- PbGe9 (Imm2): PBE enthalpy of formation 0.08 eV per atom
- anatase TiO2, started as anatase: revPBE (remark: doubtful: it includes the strain energy of another functional's geometry) enthalpy of formation -2.89 eV per atom [experiment: formation enthalpy = -3.246 eV/atom (anatase, 298 K)]
- CrScCa3O6 (R-3c): PBE+U enthalpy of formation -3.25 eV per atom
- Zr2SrBaO6 (Pmm2): PBE (remark: doubtful: it includes the strain energy of another functional's geometry) enthalpy of formation -3.27 eV per atom